{"compound": "a-InGaZnO4 obtained at a quenching rate of 3 K ps⁻¹", "system": "O atom (bonded to 1 Ga and 2 Zn; 2.76 Å from the defect) at interstitial H (charge -1; as H on metal; nearest metals Ga at 1.6 Å, In at 2.1 Å, Zn at 2.6 Å, Zn at 3.2 Å and Zn at 3.3 Å)", "method": "HSE06 on r2SCAN geometries", "remark": "such values missed their lab check; a learned potential made the glass; usually not the lowest form at this charge; includes a lasting rearrangement of the glass", "¹⁷O quadrupole coupling C_Q (eQV_zz/h) [MHz]": 5.36}